Relaxed structures from a DFT study of interstitial H near the interface of HfO2/SiO2 on Si(001)

They can include metastable forms and reference structures, such as a clean host or a free molecule. Learned potentials proposed many of the starting structures, and made any amorphous part.

A periodic cell (H5Hf33O130Si122, charge +1), relaxed in HSE06:
290
Lattice="10.8885 0 0 0 10.8885 0 1.0762 -0.3654 37.9438" pbc="T T T"
O 2.84 2.728 0.133
O 8.316 8.107 0.193
Si 4.015 3.853 0.285
Si 9.445 9.273 0.281
Si 1.59 1.727 0.437
Si 1.995 7.074 0.421
Si 4.096 9.399 0.438
Si 7.191 6.98 0.508
Si 7.482 1.804 0.588
Si 9.157 3.573 0.626
Si 2.822 0.06 1.635
Si 0.227 8.164 1.567
Si 8.464 0.023 1.72
Si 5.653 2.793 1.667
Si 3.022 5.464 1.727
Si 8.296 5.391 1.805
Si 5.625 8.202 1.753
Si 0.091 2.767 1.856
Si 4.261 1.389 2.99
Si 9.772 6.8 3.006
Si 1.52 9.543 3.014
Si 1.55 4.162 3.073
Si 4.338 6.805 3.133
Si 7.024 9.578 3.056
Si 9.773 1.297 3.192
Si 6.913 4.114 3.165
Si 5.621 0.035 4.387
Si 2.916 2.748 4.381
Si 8.34 2.713 4.434
Si 0.206 5.496 4.44
Si 2.906 8.194 4.386
Si 8.395 8.173 4.373
Si 0.245 -0.041 4.5
Si 5.637 5.475 4.542
Si 1.597 1.382 5.79
Si 6.975 1.371 5.779
Si 4.242 4.089 5.803
Si 9.724 4.097 5.769
Si 7.051 6.844 5.807
Si 1.561 6.852 5.779
Si 4.278 9.549 5.761
Si 9.727 9.504 5.796
Si 8.355 0.006 7.108
Si 0.205 2.738 7.127
Si 5.63 2.737 7.132
Si 2.903 5.481 7.13
Si 5.655 8.2 7.133
Si 2.945 0.025 7.154
Si 8.388 5.456 7.157
Si 11.089 8.166 7.157
Si 4.31 1.386 8.515
Si 9.711 1.369 8.467
Si 1.556 4.124 8.483
Si 6.994 4.089 8.488
Si 4.288 6.817 8.484
Si 9.741 6.814 8.529
Si 1.565 9.536 8.49
Si 7.022 9.556 8.495
Si 11.052 -0.013 9.815
Si 8.342 2.715 9.84
Si 2.951 2.794 9.822
Si 5.644 5.454 9.847
Si 2.947 8.19 9.846
Si 5.691 0.033 9.858
Si 11.096 5.452 9.874
Si 8.364 8.186 9.864
Si 1.56 1.387 11.054
Si 9.681 4.093 11.179
Si 1.583 6.83 11.205
Si 6.985 6.825 11.204
Si 4.353 9.542 11.186
Si 7.024 1.366 11.274
Si 4.314 4.113 11.256
Si 9.703 9.545 11.252
Si 2.967 0.096 12.382
Si 11.059 2.662 12.41
Si 5.674 2.738 12.638
Si 2.966 5.525 12.587
Si 8.339 5.475 12.552
Si 5.681 8.188 12.617
Si 11.108 8.185 12.561
Si 8.328 -0.031 12.68
Si 1.528 4.049 13.683
Si 1.671 9.616 13.725
Si 4.279 1.319 13.91
Si 9.787 1.332 13.906
Si 9.73 6.826 13.912
Si 7.016 4.132 13.998
Si 4.258 6.923 14.032
Si 7.004 9.488 14.136
Si 2.623 2.526 15.036
Si 10.934 5.188 15.04
Si 0.565 0.198 15.139
Si 8.729 2.982 15.155
Si 3.285 8.78 15.191
Si 5.095 10.406 15.212
Si 5.863 5.772 15.29
Si 8.241 7.856 15.444
O 1.568 1.406 15.587
O 9.84 4.095 15.65
O 7.062 6.777 15.751
H 0.83 5.809 16.131
O 3.052 3.349 16.374
O 8.171 2.213 16.488
O 11.21 10.262 16.542
H 5.366 -0.056 16.616
O 5.146 5.394 16.706
O 2.499 8.66 16.663
O 8.91 8.105 16.94
Si 1.295 9.371 17.5
Si 2.593 3.402 17.917
O 6.473 3.53 17.928
Si 7.873 2.723 17.985
O 10.044 5.934 17.984
O 1.075 3.998 18.061
Si 5.32 4.644 18.108
Si 9.8 7.524 18.169
O 11.234 8.266 18.204
O 2.676 1.918 18.53
O 9.227 3.494 18.48
O 3.828 4.219 18.612
Si 10.507 4.51 18.614
O 1.975 10.269 18.668
O 7.511 1.493 18.947
O 5.946 5.569 19.29
Si 2.071 0.777 19.471
O 9.041 7.757 19.623
O 0.571 1.287 19.86
O 6.694 10.079 19.97
Si 7.557 0.553 20.236
O 10.722 4.741 20.194
O 9.144 0.255 20.471
O 2.937 0.616 20.827
Si 6.383 5.185 20.796
Si 10.418 1.04 21.036
O 7.828 4.551 21.108
Si 9.214 7.99 21.214
Hf 6.015 8.789 21.266
O 5.284 4.158 21.44
O 6.367 6.653 21.51
O 7.078 1.225 21.62
O 10.353 8.964 21.635
O 3.261 5.775 21.674
Hf 9.731 4.474 21.798
O 10.055 2.418 21.894
O 4.173 8.244 21.912
O 7.856 8.54 22.031
O 9.343 6.581 22.074
O 1.574 7.726 22.149
O 2.84 3.172 22.166
Si 3.892 4.379 22.186
O 11.109 0.303 22.312
Si 3.03 7.202 22.373
O 5.455 10.244 22.564
Hf 3.122 1.054 22.727
O 11.287 4.818 23.148
Hf 0.717 9.255 23.118
Hf 7.592 6.626 23.305
O 2.62 9.983 23.279
Hf 6.585 0.852 23.494
O 4.879 1.919 23.549
O 1.608 1.84 23.742
O 3.858 4.599 23.848
O 6.484 5 23.841
Hf 10.454 1.562 23.919
O 8.42 1.982 24.003
O 8.865 4.864 23.95
O 3.356 7.214 24.05
O 5.896 7.595 24.058
Hf 4.466 9.196 24.11
Hf 1.854 3.85 24.168
Hf 10.427 6.038 24.721
O 11.462 7.843 24.655
O 10.647 10.631 24.716
O 8.722 7.425 24.793
O 6.242 10.155 24.883
Hf 7.517 3.6 25.015
Hf 5.069 5.916 24.979
O 3.73 0.328 25.096
O 11.008 3.078 25.253
O 6.57 1.682 25.508
O 1.376 5.497 25.457
Hf 4.534 2.188 25.676
O 2.718 3.04 25.912
O 5.598 4.006 25.963
Hf 2.155 7.342 25.98
O 3.715 8.778 26.023
O 6.696 6.282 26.363
O 3.753 6.006 26.486
O 8.643 9.736 26.538
O 9.794 6.003 26.616
Hf 6.869 -0.248 26.727
Hf 8.317 7.557 26.793
Hf 10.553 10.453 26.768
O 1.474 0.787 26.868
O 7.999 3.751 26.917
O 1.281 9.128 26.871
Hf 3.043 10.48 26.914
O 9.938 1.467 27.033
Hf 0.937 2.723 27.131
O 4.677 0.949 27.362
O 6.486 8.861 27.572
Hf 6.539 4.906 27.908
O 1.99 6.917 28.031
O 9.98 7.88 28.105
O 7.252 1.14 28.173
O 10.392 3.903 28.205
Hf 8.871 2.482 28.384
O 2.229 3.788 28.371
Hf 3.442 5.454 28.381
O 4.884 3.75 28.531
O 8.031 6.154 28.571
Hf 9.964 5.832 28.763
O 10.622 10.306 28.849
O 5.196 6.417 28.855
O 2.779 9.718 28.887
Hf 0.854 8.496 28.96
Hf 5.58 1.866 29.2
O 0.878 1.842 29.374
O 7.302 3.458 29.408
Hf 5.736 8.365 29.391
O 5.388 10.531 29.676
O 3.693 1.526 29.896
O 11.23 6.826 30.1
Hf 2.277 2.928 30.197
H 1.758 5.934 30.211
O 9.249 1.846 30.27
O 2.596 5.403 30.334
O 7.349 8.235 30.364
Hf 3.592 10.389 30.542
Hf 10.847 0.438 30.585
O 9.579 4.629 30.783
O 4.406 8.515 30.924
O 11.76 9.323 30.879
O 5.874 2.453 31.236
Hf 7.937 3.227 31.411
O 1.882 0.844 31.597
O 1.109 3.696 31.734
O 3.616 3.568 31.855
Si 7.707 8.397 31.928
Si 10.605 4.489 32.018
O 7.039 4.899 32.09
O 9.175 7.821 32.129
Hf 11.158 7.868 32.189
O 9.86 0.06 32.283
O 2.403 7.235 32.334
O 7.46 9.931 32.347
Si 4.814 2.663 32.458
O 7.828 1.698 32.637
Hf 2.557 5.219 32.575
O 11.257 5.817 32.65
O 6.511 7.572 32.747
O 3.215 9.885 32.717
O 4.133 1.235 32.828
Si 8.4 0.233 32.951
Si 2.681 0.502 32.998
O 4.712 5.975 32.965
Hf 4.07 7.999 33.004
O 9.779 3.588 33.108
Si 6.372 5.929 33.106
O 5.361 3.343 33.829
O 11.143 8.738 33.944
O 1.865 0.786 34.318
O 2.443 5.227 34.488
O 7.178 5.835 34.513
O 8.246 0.069 34.568
Si 9.971 3.437 34.778
O 3.43 7.641 34.846
O 11.496 2.888 35.111
O 9.242 7.46 35.24
O 3.452 2.523 35.316
O 8.772 2.505 35.267
O 9.613 4.913 35.308
Si 5.075 2.795 35.367
Si 10.722 8.157 35.389
O 6.175 1.581 35.464
Si 1.928 1.94 35.476
Si 8.464 6.062 35.5
Si 2.442 6.503 35.498
Si 7.783 1.25 35.574
O 11.818 7.019 35.718
O 5.406 3.789 36.611
O 10.776 9.232 36.621
O 1.86 1.236 36.922
O 2.842 5.927 36.949
O 7.836 6.012 36.986
O 8.092 0.811 37.079
H 10.698 3.622 37.23
H 5.811 9.6 37.163
O 4.082 7.906 37.91

A periodic cell (H5Hf33O130Si122, charge +1), relaxed in HSE06:
290
Lattice="10.8885 0 0 0 10.8885 0 1.0762 -0.3654 37.9438" pbc="T T T"
O 2.858 2.719 0.128
O 8.322 8.105 0.197
Si 4.021 3.855 0.287
Si 9.453 9.269 0.29
Si 1.604 1.722 0.429
Si 1.989 7.049 0.404
Si 4.093 9.377 0.426
Si 7.208 6.966 0.504
Si 7.494 1.812 0.576
Si 9.173 3.574 0.618
Si 2.83 0.047 1.625
Si 0.234 8.151 1.564
Si 8.463 0.022 1.712
Si 5.663 2.79 1.661
Si 3.02 5.455 1.727
Si 5.63 8.187 1.739
Si 0.102 2.759 1.849
Si 8.309 5.383 1.808
Si 4.268 1.379 2.981
Si 9.78 6.793 3.008
Si 1.527 9.534 3.008
Si 7.025 9.569 3.045
Si 1.553 4.152 3.073
Si 4.34 6.798 3.127
Si 9.776 1.293 3.185
Si 6.92 4.107 3.163
Si 5.626 0.026 4.381
Si 2.923 2.737 4.376
Si 8.346 2.706 4.432
Si 0.211 5.487 4.442
Si 2.912 8.187 4.383
Si 8.398 8.167 4.368
Si 5.641 5.468 4.537
Si 0.249 10.839 4.491
Si 1.601 1.372 5.785
Si 6.98 1.362 5.774
Si 4.247 4.079 5.798
Si 9.729 4.089 5.77
Si 1.568 6.844 5.777
Si 7.055 6.838 5.803
Si 4.282 9.542 5.758
Si 9.731 9.497 5.791
Si 8.36 -0.003 7.106
Si 0.211 2.729 7.125
Si 5.635 2.728 7.128
Si 2.909 5.472 7.128
Si 5.659 8.192 7.131
Si 2.948 0.017 7.151
Si 8.391 5.449 7.155
Si 0.204 8.158 7.154
Si 4.313 1.378 8.513
Si 9.715 1.361 8.466
Si 1.56 4.115 8.481
Si 6.997 4.081 8.486
Si 4.293 6.809 8.482
Si 9.744 6.807 8.527
Si 1.569 9.527 8.488
Si 7.027 9.547 8.494
Si 11.055 -0.022 9.815
Si 8.346 2.707 9.839
Si 2.955 2.785 9.822
Si 5.647 5.445 9.847
Si 2.951 8.181 9.845
Si 5.694 0.024 9.857
Si 11.1 5.443 9.873
Si 8.368 8.177 9.864
Si 1.563 1.378 11.055
Si 9.685 4.085 11.178
Si 1.586 6.821 11.205
Si 6.988 6.816 11.205
Si 4.356 9.534 11.185
Si 7.027 1.358 11.273
Si 4.317 4.105 11.257
Si 9.707 9.537 11.252
Si 2.969 0.087 12.383
Si 11.061 2.654 12.411
Si 5.677 2.729 12.638
Si 2.968 5.517 12.588
Si 8.342 5.465 12.553
Si 5.683 8.179 12.617
Si 11.11 8.175 12.562
Si 8.331 -0.041 12.679
Si 1.53 4.04 13.685
Si 1.674 9.606 13.726
Si 4.281 1.311 13.91
Si 9.789 1.323 13.907
Si 9.732 6.817 13.914
Si 7.018 4.122 14.001
Si 4.261 6.914 14.035
Si 7.006 9.478 14.136
Si 2.623 2.517 15.038
Si 10.935 5.178 15.043
Si 0.566 0.187 15.139
Si 8.73 2.97 15.16
Si 3.289 8.774 15.194
Si 5.099 10.398 15.212
Si 5.865 5.762 15.293
Si 8.243 7.846 15.447
O 1.569 1.395 15.586
O 9.841 4.084 15.653
O 7.063 6.768 15.755
H 0.829 5.798 16.134
O 3.048 3.336 16.38
O 8.174 2.199 16.494
O 11.212 10.254 16.545
H 5.37 -0.063 16.615
O 5.147 5.381 16.708
O 2.506 8.66 16.668
O 8.912 8.098 16.943
Si 1.298 9.367 17.505
Si 2.587 3.391 17.922
O 6.464 3.507 17.925
Si 7.871 2.711 17.99
O 10.045 5.929 17.99
O 1.069 3.991 18.066
Si 5.316 4.625 18.108
Si 9.804 7.519 18.172
O 11.239 8.257 18.203
O 2.666 1.91 18.541
O 9.219 3.493 18.482
O 3.823 4.209 18.613
Si 10.503 4.503 18.619
O 1.969 10.263 18.679
O 7.521 1.488 18.964
O 5.944 5.544 19.294
Si 2.063 0.77 19.486
O 9.05 7.759 19.627
O 11.449 1.278 19.872
O 6.691 10.08 19.983
O 10.714 4.728 20.201
Si 7.552 0.554 20.258
O 9.137 0.254 20.513
O 2.927 0.61 20.843
Si 6.365 5.167 20.806
Si 10.418 1.037 21.06
O 7.812 4.537 21.126
Si 9.213 7.986 21.22
Hf 6.006 8.779 21.266
O 5.259 4.146 21.447
O 6.351 6.642 21.506
O 7.06 1.228 21.637
O 3.241 5.761 21.689
O 10.338 8.972 21.657
Hf 9.72 4.465 21.805
O 10.051 2.413 21.919
O 4.161 8.235 21.908
O 7.846 8.523 22.026
O 9.344 6.572 22.072
O 2.814 3.157 22.175
Si 3.867 4.362 22.199
O 1.562 7.724 22.151
O 11.132 0.314 22.333
Si 3.017 7.195 22.375
O 5.467 10.224 22.577
Hf 3.099 1.059 22.746
Hf 0.713 9.255 23.13
O 11.274 4.788 23.169
Hf 7.576 6.615 23.296
O 2.62 9.976 23.29
Hf 6.57 0.846 23.512
O 4.863 1.91 23.562
O 1.61 1.845 23.801
O 6.457 4.994 23.82
Hf 10.45 1.568 23.95
O 3.834 4.575 23.866
O 8.846 4.864 23.944
O 8.409 1.976 24.022
O 3.346 7.203 24.05
O 5.884 7.592 24.051
Hf 4.458 9.181 24.107
Hf 1.836 3.854 24.217
Hf 10.41 6.042 24.715
O 11.456 7.843 24.658
O 10.642 10.633 24.728
O 8.724 7.441 24.759
O 6.192 10.158 24.914
Hf 7.498 3.606 25.006
Hf 5.047 5.914 24.977
O 3.684 0.36 25.114
O 11.006 3.071 25.306
O 6.545 1.683 25.525
O 1.364 5.502 25.463
Hf 4.516 2.189 25.701
O 5.584 4.013 25.949
O 2.706 3.08 26.022
Hf 2.138 7.343 25.991
O 3.703 8.781 26.018
O 6.707 6.261 26.305
O 3.752 6.035 26.509
O 8.61 9.785 26.501
O 9.768 5.98 26.588
Hf 6.825 -0.252 26.756
Hf 8.302 7.578 26.751
Hf 10.526 10.442 26.777
O 1.453 0.789 26.891
O 7.993 3.745 26.903
O 1.27 9.135 26.863
Hf 3.016 10.475 26.908
O 9.936 1.466 27.061
Hf 0.933 2.726 27.192
O 4.676 0.929 27.377
O 6.542 8.797 27.552
Hf 6.518 4.919 27.869
O 1.892 6.867 28.021
O 9.973 7.912 27.994
O 7.236 1.146 28.195
O 10.388 3.909 28.222
Hf 8.859 2.503 28.375
Hf 3.385 5.454 28.41
O 4.877 3.696 28.47
O 8.015 6.183 28.532
O 2.202 3.819 28.606
Hf 9.95 5.871 28.736
O 5.224 6.378 28.781
O 2.744 9.666 28.867
O 10.552 10.276 28.866
Hf 11.703 8.495 28.967
Hf 5.583 1.921 29.179
O 0.858 1.759 29.345
O 7.282 3.483 29.396
Hf 5.812 8.279 29.371
O 5.406 10.357 29.617
O 3.754 1.411 29.932
O 11.041 6.953 30.121
O 9.239 1.878 30.27
Hf 2.262 2.713 30.285
O 3.106 5.864 30.422
O 7.385 8.186 30.414
Hf 3.644 10.259 30.491
Hf 10.792 0.412 30.585
H 3.504 6.743 30.578
O 9.52 4.689 30.757
O 4.377 8.35 30.871
O 0.901 9.376 30.887
O 5.852 2.517 31.227
Hf 7.919 3.273 31.392
O 1.13 3.905 31.529
O 1.827 0.938 31.641
O 3.562 3.578 31.85
Si 10.591 4.579 31.948
Si 7.683 8.438 31.977
O 7.036 4.948 32.092
Hf 11.13 7.929 32.193
O 9.798 0.041 32.268
O 9.148 7.905 32.25
O 7.376 9.984 32.318
O 2.378 7.339 32.429
Si 4.802 2.726 32.46
Hf 2.523 5.306 32.486
O 7.813 1.744 32.624
O 11.227 5.884 32.641
O 3.284 9.931 32.648
O 6.487 7.625 32.807
Si 8.343 0.262 32.934
O 4.144 1.299 32.858
Si 2.714 0.535 32.979
O 9.867 3.592 33.044
O 4.711 6.02 32.978
Si 6.368 5.964 33.124
Hf 4.085 8.028 33.081
O 5.353 3.414 33.825
O 11.154 8.789 33.962
O 1.92 0.757 34.327
O 2.454 5.269 34.416
O 8.205 0.085 34.547
O 7.192 5.853 34.518
Si 10.015 3.445 34.722
O 3.461 7.658 34.9
O 11.53 2.883 35.075
O 8.813 2.51 35.203
O 3.464 2.549 35.318
O 9.641 4.918 35.25
O 9.263 7.469 35.253
O 6.192 1.643 35.443
Si 5.08 2.844 35.36
Si 10.738 8.177 35.392
Si 7.794 1.288 35.548
Si 1.954 1.935 35.465
Si 8.495 6.063 35.489
Si 2.448 6.495 35.483
O 11.834 7.033 35.705
O 5.404 3.822 36.617
O 10.791 9.238 36.635
O 1.874 1.239 36.915
O 2.834 5.898 36.931
O 7.882 5.98 36.981
O 8.11 0.853 37.052
H 5.805 9.577 37.147
H 10.703 3.624 37.217
O 4.08 7.881 37.9

A periodic cell (H5Hf33O130Si122, charge -1), relaxed in HSE06:
290
Lattice="10.8885 0 0 0 10.8885 0 1.0762 -0.3654 37.9438" pbc="T T T"
O 2.861 2.709 0.197
Si 4.04 3.831 0.298
O 8.317 8.089 0.253
Si 9.462 9.239 0.271
Si 1.599 1.711 0.434
Si 2.001 7.028 0.377
Si 4.104 9.367 0.437
Si 7.512 1.768 0.546
Si 7.198 6.947 0.516
Si 9.177 3.551 0.622
Si 2.829 0.032 1.631
Si 0.244 8.125 1.551
Si 8.483 -0.002 1.711
Si 5.683 2.752 1.653
Si 3.029 5.443 1.722
Si 8.307 5.358 1.813
Si 5.632 8.174 1.759
Si 0.1 2.74 1.865
Si 4.277 1.359 2.982
Si 9.786 6.773 3.003
Si 1.527 9.51 3.007
Si 1.561 4.14 3.073
Si 4.338 6.782 3.136
Si 7.036 9.556 3.05
Si 9.778 1.271 3.197
Si 6.925 4.075 3.165
Si 5.632 0.009 4.387
Si 2.93 2.721 4.376
Si 8.349 2.684 4.444
Si 0.215 5.47 4.444
Si 8.405 8.148 4.369
Si 2.911 8.17 4.391
Si 5.643 5.444 4.536
Si 0.253 10.816 4.497
Si 6.98 1.344 5.786
Si 1.606 1.355 5.786
Si 4.248 4.063 5.805
Si 9.733 4.072 5.775
Si 1.567 6.827 5.786
Si 7.057 6.817 5.802
Si 4.286 9.525 5.764
Si 9.733 9.479 5.798
Si 8.361 -0.021 7.115
Si 0.215 2.711 7.13
Si 5.636 2.714 7.139
Si 2.909 5.455 7.136
Si 5.663 8.174 7.135
Si 2.951 0.003 7.157
Si 8.393 5.433 7.161
Si 0.204 8.142 7.165
Si 9.717 1.345 8.474
Si 4.312 1.366 8.524
Si 1.56 4.099 8.492
Si 6.999 4.068 8.495
Si 4.294 6.795 8.489
Si 9.742 6.791 8.537
Si 1.57 9.515 8.495
Si 7.026 9.53 8.504
Si 11.057 -0.035 9.825
Si 8.349 2.693 9.848
Si 2.953 2.772 9.837
Si 5.693 0.013 9.865
Si 5.648 5.432 9.856
Si 11.097 5.428 9.884
Si 2.952 8.168 9.852
Si 8.367 8.162 9.877
Si 1.559 1.366 11.072
Si 9.683 4.07 11.195
Si 1.586 6.81 11.212
Si 6.986 6.802 11.219
Si 4.352 9.526 11.194
Si 7.027 1.347 11.283
Si 4.317 4.096 11.27
Si 9.707 9.524 11.262
Si 2.965 0.074 12.4
Si 11.059 2.641 12.433
Si 8.336 5.447 12.57
Si 2.968 5.511 12.6
Si 5.679 8.175 12.623
Si 11.112 8.162 12.573
Si 8.331 -0.051 12.689
Si 5.678 2.721 12.652
Si 1.533 4.034 13.699
Si 1.667 9.596 13.747
Si 4.279 1.304 13.922
Si 9.78 1.311 13.929
Si 9.73 6.804 13.919
Si 7.009 4.112 14.028
Si 4.254 6.923 14.042
Si 7.006 9.467 14.143
Si 2.628 2.515 15.06
Si 10.934 5.169 15.055
Si 0.559 0.176 15.163
Si 8.718 2.952 15.193
Si 3.283 8.779 15.225
Si 5.103 10.394 15.223
Si 5.85 5.769 15.304
Si 8.249 7.839 15.456
O 1.565 1.39 15.57
O 9.839 4.072 15.642
O 7.067 6.76 15.746
H 0.836 5.795 16.135
O 3.045 3.315 16.403
O 8.177 2.183 16.525
H 5.386 -0.062 16.621
O 11.222 10.265 16.572
O 5.09 5.43 16.698
O 2.513 8.689 16.696
O 8.928 8.107 16.927
Si 1.307 9.392 17.559
O 6.478 3.595 17.827
Si 7.848 2.751 18.012
Si 2.582 3.389 17.957
O 10.051 5.94 17.957
O 1.065 3.998 18.056
Si 5.308 4.674 18.105
Si 9.803 7.526 18.186
O 11.241 8.264 18.208
O 9.218 3.512 18.467
O 2.663 1.917 18.584
O 3.825 4.223 18.607
Si 10.502 4.524 18.634
O 1.977 10.29 18.719
O 7.402 1.585 19.006
O 5.942 5.601 19.26
Si 2.076 0.789 19.573
O 9.023 7.77 19.604
O 0.567 1.289 19.914
O 6.635 10.133 19.975
O 10.718 4.777 20.193
Si 7.51 0.594 20.274
O 9.113 0.317 20.389
Si 6.376 5.256 20.788
O 2.94 0.641 20.913
O 7.816 4.596 21.049
Si 10.359 1.073 21.057
Si 9.204 8.036 21.205
Hf 5.973 8.876 21.332
O 5.268 4.238 21.418
O 6.377 6.738 21.458
O 3.223 5.815 21.64
O 10.375 8.997 21.55
O 7.084 1.214 21.684
O 4.124 8.277 21.749
Hf 9.705 4.501 21.812
O 10.004 2.463 21.878
O 7.864 8.616 22.018
O 9.33 6.628 22.059
O 1.55 7.775 22.122
O 2.877 3.204 22.198
Si 3.887 4.448 22.197
Si 3.013 7.259 22.326
O 10.965 0.319 22.352
O 5.344 10.338 22.605
Hf 3.206 1.11 22.848
O 11.271 4.804 23.116
Hf 0.696 9.301 23.102
Hf 7.569 6.712 23.299
O 2.591 10.02 23.312
Hf 6.543 0.891 23.587
O 4.932 2.032 23.599
O 1.579 1.848 23.701
O 3.83 4.718 23.834
O 6.457 5.114 23.777
O 8.844 4.892 23.895
Hf 10.435 1.597 23.976
O 8.391 2.025 24.005
O 3.347 7.304 23.997
O 5.862 7.688 23.999
Hf 1.873 3.856 24.168
Hf 4.413 9.274 24.171
O 11.428 7.886 24.615
O 10.641 -0.231 24.74
Hf 10.417 6.066 24.665
O 8.707 7.456 24.773
Hf 7.479 3.652 24.94
O 6.223 10.163 24.911
Hf 5.028 6.004 24.978
O 3.745 0.411 25.117
O 11.041 3.112 25.267
O 1.387 5.54 25.357
O 6.564 1.7 25.582
O 5.603 4.107 25.835
O 2.749 3.05 25.882
Hf 4.618 2.269 26.029
Hf 2.08 7.359 25.969
O 3.66 8.793 26.023
O 6.681 6.284 26.32
O 3.721 6.13 26.53
O 8.597 9.735 26.529
O 9.842 6.051 26.552
O 8.033 3.72 26.823
Hf 8.293 7.559 26.797
Hf 10.491 10.457 26.78
Hf 6.777 10.579 26.803
O 1.475 0.814 26.859
O 1.249 9.142 26.886
Hf 3.003 10.476 26.928
O 9.958 1.487 27.006
Hf 1.004 2.758 27.163
O 4.79 0.632 27.404
O 6.475 8.75 27.615
Hf 6.52 4.8 27.805
O 1.557 6.777 27.932
O 5.112 3.135 27.997
O 9.914 7.97 28.073
O 7.378 1.036 28.203
O 10.426 3.927 28.177
Hf 8.899 2.505 28.343
O 2.344 3.869 28.316
Hf 3.262 5.765 28.525
O 8.092 6.061 28.457
Hf 10.049 5.888 28.678
O 5.306 6.075 28.885
H 3.627 7.682 28.855
O 2.664 9.867 28.927
O 10.604 10.372 28.867
Hf 11.677 8.559 28.979
Hf 5.69 1.668 29.255
O 0.973 1.92 29.346
Hf 5.591 8.127 29.344
O 7.292 3.427 29.385
O 5.406 10.462 29.706
O 3.763 1.536 29.924
O 11.076 6.968 30.14
O 9.304 1.906 30.247
Hf 2.408 3.027 30.174
O 2.92 5.162 30.393
O 7.203 8.047 30.396
Hf 10.913 0.531 30.572
Hf 3.605 10.388 30.555
O 9.548 4.644 30.776
O 11.748 9.385 30.898
O 4.444 8.531 30.999
O 5.861 2.515 31.25
Hf 7.93 3.278 31.363
O 1.944 0.864 31.623
O 1.091 3.719 31.644
Si 7.658 8.393 31.895
Si 10.602 4.5 31.974
O 3.526 3.423 32.068
O 7.08 4.941 32.119
O 9.141 7.877 32.148
Hf 11.125 7.876 32.123
O 7.472 9.968 32.217
O 9.891 0.124 32.263
O 2.392 7.243 32.295
Si 4.833 2.616 32.511
Hf 2.521 5.22 32.458
O 7.836 1.729 32.595
O 11.241 5.823 32.628
O 3.19 9.862 32.757
Si 8.405 0.253 32.867
O 4.241 1.146 32.901
O 6.521 7.618 32.852
Si 2.732 0.498 33.011
O 4.734 5.976 32.97
Hf 4.054 7.985 32.99
O 9.83 3.588 33.109
Si 6.38 5.961 33.123
O 5.429 3.31 33.867
O 11.146 8.699 33.948
O 1.912 0.807 34.333
O 2.441 5.212 34.432
O 8.222 0.056 34.496
O 7.17 5.815 34.551
Si 10.002 3.429 34.752
O 3.414 7.632 34.869
O 11.522 2.895 35.148
O 8.824 2.469 35.261
O 9.612 4.88 35.339
O 9.246 7.432 35.289
O 3.496 2.523 35.382
Si 5.118 2.784 35.383
Si 2.442 6.46 35.447
Si 10.739 8.112 35.372
Si 7.821 1.221 35.533
O 6.213 1.569 35.532
Si 1.962 1.956 35.474
Si 8.467 6.032 35.504
O 11.821 6.977 35.757
O 5.439 3.774 36.648
O 10.783 9.192 36.627
O 1.876 1.244 36.934
O 2.857 5.882 36.921
O 8.163 0.759 37.043
O 7.848 5.976 37.01
H 10.747 3.628 37.25
H 5.829 9.574 37.172
O 4.094 7.872 37.923
